{"compound": "bare Cu(111)", "system": "inhibitor layer of benzaldehyde (bound by benzaldehyde → C7H5O* + ½ H2), 1.48 nm² cell, 0.7 molecules per nm²", "method": "r2SCAN+rVV10", "remark": "this layer may not form", "mean oxygen-copper bond length to the surface [Å]": 2.08, "mean carbon-copper bond length to the surface [Å]": 2.16, "mean fragment charge (Bader) for the largest adsorbed piece of a molecule [e]": -0.44, "Δμ per cell vs. the uninhibited surface (positive for positive end outward) [e Å]": 0.39}